Calculated properties

Task: estimate the RPBE at r2SCAN's lattice result for Sc on Si's site next to interstitial C in 4H-SiC (P63mc) (4H polytype, charge -1, Cs symmetry).
Answer: C-C bond distance at the defect site 1.363 Å